Calculated properties

a dielectric-dependent hybrid with spin–orbit coupling run on PbZr0.75Ti0.25O3/KTaO3 heterostructure, (001) orientation, at the in-plane lattice constant of Sr0.5Pb0.5HfO3 finished: valence band lineup (PbZr0.75Ti0.25O3 measured from KTaO3) = 0.819 eV, theoretical energy gap of PbZr0.75Ti0.25O3 = 3.223 eV, theoretical energy gap of KTaO3 = 3.545 eV
a dielectric-dependent hybrid with spin–orbit coupling run on BiInO3/KNb0.75Sb0.25O3 heterostructure, (001) orientation, at the in-plane lattice constant of BiInO3 finished: valence band lineup (BiInO3 measured from KNb0.75Sb0.25O3) = 0.317 eV, theoretical energy gap of BiInO3 = 3.432 eV, theoretical energy gap of KNb0.75Sb0.25O3 = 2.969 eV